Calculated properties

Task: estimate the hybrid DFT (HSE06) result for tetragonal NaScW₂O₈ (I-4).
Answer: calculated energy band gap 4.9 eV

Task: estimate the DD-RSH-CAM result for ScCuOSe (P4/nmm).
Answer: calculated energy band gap 2.6 eV

Q: What does AM05 give for trigonal SnSi₆C (P3m1)?
A: The calculated energy band gap is 0.0 eV.

Task: estimate the hybrid DFT (HSE06) result for cubic Zn₂Si (Fm-3m) (+2% biaxial strain in the (001) plane, other dimensions held).
Answer: calculated energy band gap 0.0 eV

Q: What does DFT (r2SCAN) give for tetragonal AuAgIn₄ (P4/mmm)?
A: The calculated energy band gap is 0.0 eV.

Q: What does DFT-PBEsol give for ZnCd5S4Se2 (Cm)?
A: The calculated energy band gap is 0.9 eV.

Task: estimate the BEEF-vdW result for monoclinic ZnPbAsSb (Cc).
Answer: calculated energy band gap 0.0 eV

Task: estimate the MS0 result for C15 MgZn₂.
Answer: calculated energy band gap 0.0 eV
As measured, MgZn2 (P63/mmc) has a band gap of 0 eV (metallic, no gap).

Q: What does Hartree-Fock give for HgZn7S7Se (P3m1)?
A: The calculated energy band gap is 7.1 eV.

Q: What does r²SCAN+SOC give for Ti3IrGa5 (P-62m)?
A: The calculated energy band gap is 0.0 eV.

Q: What does HSE12 give for hexagonal W₂GaC (P6₃/mmc) (at 4.5 GPa)?
A: The calculated energy band gap is 0.0 eV.

Q: What does hybrid DFT (HSE06) give for trigonal BaZnO₂ (P3₁21)?
A: The calculated energy band gap is 4.0 eV.